Computed values

According to mBEEF, a Ga atom occupying an Au lattice site (site 2 of 3) in orthorhombic Sr<sub>2</sub>Au<sub>4</sub>InSn<sub>3</sub> (#21) (on 1 of 12 sublattice sites) has a D(E) averaged from about 0.4 eV below to about 0.4 eV above E<sub>F</sub> of 0.360 states/eV per atom. At the r2SCAN+rVV10 level, a Bi atom occupying a Pb lattice site in rhombohedral PbRu<sub>2</sub>TiO<sub>6</sub> (#146) (on 1 of 4 sublattice sites) (remark: doubtful: it includes the strain energy of another functional's geometry) shows an energy of substitution of 0.3 eV.